Compound; Symmetry; System; Theory; Remark; Result
gas-phase formation of BHBr2 and GeH3Br from BBr3 and GeH4 via ligand exchange; -; -; PW6B95-D3(BJ)//ωB97X-D3(BJ); not checked against measurements; ΔHr(T = 298 K) -12.3 kJ/mol
monoclinic ZrO2; P21/c; C on O's site next to Y on Zr's site, charge +3, on the O site with 3 Zr at 2.05 to 2.16 Å, atom: O with 1 C at 1.30 Å, 2 Zr at 2.27 to 2.57 Å and 1 Y at 2.29 Å, 1.3 Å from the defect; r2SCAN ΔSCF; such values missed their lab check; "O 1s core-level shift relative to the same site in the perfect crystal 3.64 eV; O 1s XPS chemical shift vs. the mean of all oxygen sites in the defect-free crystal 3.42 eV; O 1s initial-state CLS vs. the equivalent site in defect-free bulk 3.08 eV; final-state contribution to the O 1s core-level shift relative to the same site in the perfect crystal 0.56 eV"
perovskite BaTiO3 with 1 Mg for Ti and 1 W for Ti in 8 formula units; -; lowest arrangement found, stress-free, space group Cm, pseudocubic axes a ≤ b ≤ c, single domain at 0 K and fixed strain; DFT-LDA; "the same calculation in r2SCAN+rVV10 missed its lab check; seems to include a switch that may be irreversible; the cell is polar, so this may be a frozen ferroelectric's response"; "dielectric constant along b between fields of ±1 MV/cm 177; change in b-axis polarization from 0 to 1 MV/cm, for the stiffer sign of the field 6.76 μC/cm²; energy storage density at 1 MV/cm along b, in the stiffer direction 2.97 J/cm³; b-axis polarization induced by a 1 MV/cm field of the softer polarity 24.34 μC/cm²; volumetric capacitive energy density at 1 MV cm⁻¹ along b, for the field sign giving the larger induced polarization 2.75 J/cm³"
Pca2₁ HfO2 with Sc on 6.25% and Mo on 3.12% of the cation sites; -; zero stress, single Hf29Sc2MoO64 SQS, homogeneous polarization switching via Pbcm, O ions crossing the cation planes; r2SCAN+rVV10; -; "volume per cation at the transition state 32.20 Å³; computed bandgap energy (at the transition state) 2.17 eV"
entrance-channel complex of the gas-phase WO2(NH2)Cl + NH3 → WO2(NH2)2 + HCl protolysis; -; S = 0; ωB97X-D3(BJ); -; "H–Cl separation for the bond created by the reaction 2.95 Å; Mayer bond index of the H-Cl bond that the reaction creates 0.00"
a single Bi adatom on Ir(111); -; unreacted with the surface; r2SCAN+rVV10; this method missed its lab check; adatom binding energy Eb, free-atom reference (positive = bound) 4.39 eV
ZrO2:Sr (Pca2₁, 6.25% cation-site substitution, 3.12% of O sites vacant for charge balance); -; (111) thin film, 0% epitaxial strain, one Zr30Sr2O62 SQS supercell, lowest unconstrained path found for ferroelectric switching of 32 f.u.; r2SCAN+rVV10; not checked against measurements; polarisation switching barrier 23.4 meV per formula unit
adsorbed P monomer on ML 1T-SnS2; -; -; rev-vdW-DF2; the same calculation in r2SCAN+rVV10 missed its lab check on barriers; hopping diffusion barrier E_hop along the lowest-barrier direction 0.525 eV
gas-phase reaction IrF6 + H2O2 → Ir(OOH)F5 + HF; -; -; PW6B95-D3(BJ)//ωB97X-D3(BJ); "the same calculation in ωB97M-V missed its lab check on activation energies; strong spin-orbit coupling is left out"; quartet-path enthalpy barrier at 298 K measured from the separated reactants 3.4 kJ/mol
gaseous Rh(NMe2)2; -; name: bis(dimethylamido)rhodium; binary-encounter-Bethe (BEB) theory on G0W0 levels//ωB97X-D3(BJ); not checked against measurements; "maximum total electron-impact ionization cross section 25.8 Å²; electron ionization (EI) cross-section peak energy 72 eV"
amorphous multicomponent oxide with In, Ga and Zn cations in a mole ratio of 1:1:2; -; O atom (bonded to 2 In and 2 Zn at 1.98 to 2.18 Å), pristine, quenched model 8; r2SCAN meta-GGA; "such values missed their lab check; a learned potential made the glass"; "¹⁷O C_Q -2.49 MHz; quadrupole asymmetry parameter η 0.85"
tetragonal Ti2N; P42/mnm; Na solute, Δμi ≤ 0 and vacancy E_f ≥ 0 as the only bounds on the rich limits, no limits from other compounds; PBEsol on r2SCAN geometries; not checked against measurements; "equilibrium activation energy for diffusion by the interstitial mechanism, relative to its most stable site (Ti-rich limit) 2.18 eV; equilibrium activation energy for diffusion by the interstitial mechanism, relative to its most stable site (N-rich limit) 4.39 eV"
amorphous multicomponent oxide with In, Ga and Zn cations in a mole ratio of 1:4:1; -; "O atom (neighbours Ga at 1.85 Å (which has 4 O), Ga at 1.87 Å (4 O), Ga at 1.91 Å (5 O); 2.41 Å from the defect) at an O vacancy (charge +2; the missing O was bonded to 1 In and 3 Ga; nearest metals Ga at 2.1 Å, Ga at 2.2 Å, Ga at 2.3 Å, In at 2.5 Å and Ga at 3.1 Å)"; LAK on r2SCAN geometries; "such values missed their lab check; a learned potential made the glass; includes a lasting rearrangement of the glass"; "¹⁷O C_Q 5.28 MHz; quadrupole asymmetry parameter η 0.20"
amorphous Ga-Zn-O with Ga:Zn = 1:2; -; O atom (bonded to 1 Ga and 3 Zn at 1.93 to 2.07 Å), pristine, quenched model 7; r2SCAN meta-GGA; "such values missed their lab check; a learned potential made the glass"; "¹⁷O C_Q -1.38 MHz; quadrupole asymmetry parameter η 0.37"
cubic ordered Mg0.25Zn0.75Se; P-43m; Si at an interstitial site, ordered phase of the alloy; DD-RSH-CAM; -; "closest silicon–selenium distance, charge state +2 2.46 Å; closest silicon–selenium distance, charge state +1 2.34 Å; closest silicon–zinc distance, charge state 0 2.30 Å; closest silicon–selenium distance, charge state -1 2.27 Å; closest silicon–zinc distance, charge state -2 2.31 Å"
wurtzite AlN; P63mc; Li on Al's site next to interstitial H, charge 0, spin 1/2, about Cs symmetry, nucleus: Al with 4 N at 1.88 to 1.90 Å, 4.63 Å from the atom with the most spin, mean of 2 alike; PBEsol on HSE06 geometries; the isotropic part lacks core polarization; "isotropic component of the aluminum-27 hyperfine interaction -2.24 MHz; ²⁷Al dipolar hyperfine coupling b (A∥ = a_iso + 2b) 1.36 MHz"
monoclinic (P21/c) ZrO2 with Ge on 6.25% of the cation sites and Ti on 6.25% of the cation sites; -; stress-free, one quasi-random Zr28Ge2Ti2O64 cell; DFT (PBEsol); -; "average clamped static dielectric constant 22.9; smallest principal component of the clamped static dielectric tensor 18.5; intermediate principal static dielectric constant at constant strain 23.5; highest principal static relative permittivity at constant strain 26.9"
bare Au(111); -; ordered monolayer of the carboxylic acid C3H6O2 (R-COOH → RCOO* + ½ H2, R = ethyl), 3.92 molecules per nm², 2 per cell; optB88-vdW on rev-vdW-DF2 geometries; "not checked against measurements; without the herringbone reconstruction"; grafting energy per molecule from the vapour onto the ungrafted surface (favourable when negative) 0.01 eV
shorted metal-ferroelectric-metal structure of Pca2_1 Hf0.5Zr0.5O2(001) with Ta-terminated TaN(111) as top and bottom electrodes; -; 8 cation planes thick, ordered alloy, rock-salt TaN strained to fit the film, abrupt single-domain model, polarization counted from cubic fluorite, with 1/2 O removed and 1/2 N added for each outermost cation at its top interface, polarized away from the top interface; r2SCAN+rVV10; "not checked against measurements; an electrode reconstructed"; internal electric field along the film normal (positive along the polarization) 2.8 MV/cm
amorphous In-Zn-O with In:Zn = 5:1; -; "O atom (bonded to 3 In and 1 Zn; to 4 In without the defect; 3.19 Å from the defect) at an O vacancy holding two H (charge 0; as two H on metals; the missing O was bonded to 3 In; nearest metals In at 1.8 Å, In at 2.3 Å, In at 2.4 Å, In at 3.1 Å and In at 3.3 Å)"; r2SCAN meta-GGA; "such values missed their lab check; a learned potential made the glass"; "¹⁷O C_Q 1.90 MHz; quadrupole asymmetry parameter η 0.55"
germanium (100)-(2×1) surface with one SH group and one hydrogen atom per dimer and the groups lined up on one side of the row; -; band of the Ge-S stretch of SH bonded to Ge (2 modes per cell) at the reacting site after the step S-H* + Hf(NMe2)4 → S-Hf(NMe2)3* + HNMe2, cell area 1.3 nm²; DFT (PBEsol); the product may have lower forms; average length of the stretching bonds 2.248 Å
cubic OsAl; Pm-3m; In atom occupying an Al lattice site, Δμi ≤ 0 and vacancy E_f ≥ 0 as the only bounds on the rich limits, no limits from other compounds; PBEsol on r2SCAN geometries; not checked against measurements; "heat of solution of bulk indium at the Os-rich limit 1.76 eV; heat of solution of bulk indium at the Al-rich limit 2.47 eV"
gaseous Bi(NH2)2; -; name: diamidobismuth; binary-encounter-Bethe (BEB) theory on G0W0 levels//ωB97X-D3(BJ); not checked against measurements; "electron-impact total ionization cross section (TICS) at 50 eV 10.9 Å²; electron-impact total ionization cross section (TICS) at 70 eV 11.1 Å²; electron-impact total ionization cross section (TICS) at 100 eV 10.5 Å²; electron-impact total ionization cross section (TICS) at 200 eV 8.04 Å²; electron-impact total ionization cross section (TICS) at 500 eV 4.59 Å²; electron-impact total ionization cross section (TICS) at 1000 eV 2.75 Å²"
Al(C2H5)3 adsorbed on Al/Ni-terminated NiAl(110) precovered with 1.2 acac per nm²; -; 1.64 nm² cell, acac: acetylacetonate; rev-vdW-DF2; -; "total net Bader charge summed over the adsorbate atoms -0.20 e; Δφ on adsorption 0.10 eV; highest harmonic vibrational frequency of the adsorbate 3007 cm-1"